Formula & Symmetry & System & Theory & Remark & Result \\
\hline
SiO$_2$(101) (α-cristobalite, 4.9 single silanols/nm²) & - & gain peak (mostly the O-H stretch of hydrogen-bonded OH2 bonded to La) in the infrared difference spectrum (after less before, reacting groups only, field normal to the surface, 20 cm-1 line width) of the step La-O-H* + Hf(NMe2)4 → La-O-Hf(NMe2)3* + HNMe2 (earlier: LaCp3 binds at O-H and loses Cp as CpH, then H2O replaces the grafted group's Cp with OH, releasing CpH (twice)), slab model with a cell area of 1.6 nm² & r2SCAN+rVV10 & such values missed their lab check in r2SCAN+rVV10; other bonds also changed, which the equation doesn't show; the product may have lower forms & band position (harmonic approximation) 3189 cm⁻¹ \\
GaAs(110), with one OH on each top Ga and one H on each top As & - & band of the rock of CH3 bonded to Si (mixed with the antisymmetric Si-C stretch of CH3 bonded to Si; the 2nd highest in wavenumber of 3 such; 2 modes per cell) at the reacting site after the step O-H* + SiMe3(NMe2) → O-SiMe3* + HNMe2, 1.4 nm² cell & r2SCAN+rVV10 & the product may have lower forms & intensity-weighted mean harmonic frequency 751 cm⁻¹; harmonic wavenumber after deuteration (H → D) 615 cm⁻¹ \\
hydroxylated (0001) surface of α-Al$_2$O$_3$ at a bridging OH coverage of 15.3 nm⁻² & - & band of the bend of OH bonded to two Al (the 2nd highest in wavenumber of 4 such; 2 modes per cell) at the reacting site before the step Ru(chd)(CO)3 → Ru(chd)(CO)2* + CO (chd = 1,3-cyclohexadiene), slab model with a cell area of 1.4 nm² & rev-vdW-DF2 & such values missed their lab check in r2SCAN+rVV10 & intensity-weighted mean harmonic frequency 902 cm⁻¹ \\
H/Si(110) (H-capped everywhere but the reacting site) & - & band of the antisymmetric C-H stretch of CH3 bonded to Si (2 modes per cell) at the reacting site after the step Ga(CH3)3(g) → Ga(CH3)2* + CH3* (at two bonded surface atoms (bare Si and bare Si)), slab model with a cell area of 1.3 nm² & rev-vdW-DF2 & the product may have lower forms & intensity-weighted mean harmonic frequency 3019 cm⁻¹ \\
pristine Ru(0001) & - & band of the skeletal bend at CH bonded to two C and Ru (mixed with the bend of CH bonded to two C and Ru; skeletal bend at Ru bonded to two C and 9 Ru; the higher in wavenumber of 2 such; one mode per cell) at the reacting site after the step C5H5* → C5H4* + H* (earlier: Cp is adsorbed alone), slab model with a cell area of 1.0 nm² & r2SCAN+rVV10 & such values missed their lab check in r2SCAN+rVV10; the product may have lower forms & band position (harmonic approximation) 787 cm⁻¹ \\
pristine Ir(111) & - & band of the antisymmetric C-H stretch of CH3 bonded to C (4 modes per cell) at the reacting site before the step ZnEt* → Zn* + Et* (earlier: ZnEt2 dissociates at its bond to Et), slab model with a cell area of 1.0 nm² & GGA-PBEsol & such values missed their lab check in r2SCAN+rVV10 & intensity-weighted mean harmonic frequency 2970 cm⁻¹ \\
beta-Ga2O3 & C2/m & C on O's site next to Li on Ga's site, charge +2, at a 6-fold site of Ga, 3-fold site of O and a 4-fold site of O, C1 symmetry, local vibrational mode: the highest of 3, mainly a stretch of O-C & HSE06 at r2SCAN's lattice & its lab check passed, but had no case like this; the structure may be metastable in r2SCAN & harmonic wavenumber ν̃ 1417 cm⁻¹ \\
pristine Mo(110) & - & band of the antisymmetric C-H stretch of CH2 bonded to C and Ru (2 modes per cell) at the reacting site after the step Ru(dmbd)(CO)3 → Ru(dmbd)(CO)2* + CO* (dmbd = 2,3-dimethylbutadiene), slab model with a cell area of 1.1 nm² & GGA-PBEsol & such values missed their lab check in r2SCAN+rVV10; the product may have lower forms & intensity-weighted mean harmonic frequency 3111 cm⁻¹ \\
β-Si3N4(0001) with 6.0 NH2 and 6.0 NH per nm² & - & loss peak (mostly the scissor of NH2 bonded to Si) in the infrared difference spectrum (after less before, reacting groups only, field normal to the surface, 20 cm-1 line width) of the step N-HfCl(NH2)2* + NH3 → N-Hf(NH2)3* + HCl (earlier: HfCl4 binds at N-H and loses Cl as HCl, then NH3 replaces the grafted group's Cl with NH2, releasing HCl (twice)), 1.5 nm² cell & r2SCAN+rVV10 & such values missed their lab check in r2SCAN+rVV10; the product may have lower forms & band position (harmonic approximation) 1602 cm⁻¹ \\
hexagonal GaN & - & manganese–lithium defect pair (Mn$_\text{Ga}$–Li$_\text{Ga}$), charge -1, Cs symmetry, local vibrational mode: the 4th highest of 7, in a phonon gap & r²SCAN & its lab check passed, but had no case like this & harmonic wavenumber ν̃ 425 cm⁻¹; vibrational frequency in the harmonic approximation with lithium-6 rather than lithium-7 in the defect centre 433 cm⁻¹ \\
2H-WSe$_2$ & No. 194 & vacancy–nitrogen defect pair (V$_\text{Se}$–N$_\text{Se}$), 2H polytype, at the measured lattice, charge +1, C3v symmetry, local vibrational mode: the 2nd highest of 2 & RPBE & - & harmonic wavenumber ν̃ 463 cm⁻¹ \\
hydroxylated ($\bar{1}$11) face of monoclinic-phase HfO$_2$ with singly coordinated OH at 2.3 nm⁻² and bridging OH at 2.3 nm⁻² & - & loss peak (mostly the O-H stretch of hydrogen-bonded OH bonded to two Hf) in the infrared difference spectrum (after less before, reacting groups only, field normal to the surface, 20 cm-1 line width) of the step O-H* + Si(nPr)Cl3 → O-Si(nPr)Cl2* + HCl, slab model with a cell area of 1.3 nm² & r2SCAN+rVV10 & such values missed their lab check in r2SCAN+rVV10; the product may have lower forms & band position (harmonic approximation) 3110 cm⁻¹ \\
3C-SiC & F-43m & C on Si's site next to N on C's site, 3C polytype, charge +1, C3v symmetry, local vibrational mode: the only one, 2-fold degenerate & HSE06 at r2SCAN's lattice & may lie within the host's longitudinal optical band & harmonic wavenumber ν̃ 1028 cm⁻¹ \\
hexagonal La2O3 & P-3m1 & Ge on La's site next to interstitial H, charge +2, C1 symmetry, local vibrational mode: the 3rd highest of 3 found about its light atoms, a bend or wag of H across its bond to O & RPBE at r2SCAN's lattice & - & harmonic wavenumber ν̃ 790 cm⁻¹ \\
rhombohedral perovskite LaAlO$_3$ & - & hydrogen–hafnium defect pair (H$_\text{i}$–Hf$_\text{Al}$), charge +1, C1 symmetry, local vibrational mode: the highest of 4, an asymmetric La-H-La stretch & r²SCAN & may depend on the cell's size and k-points & harmonic wavenumber ν̃ 1124 cm⁻¹; harmonic LVM frequency ω after D-for-H substitution at the defect 815 cm⁻¹ \\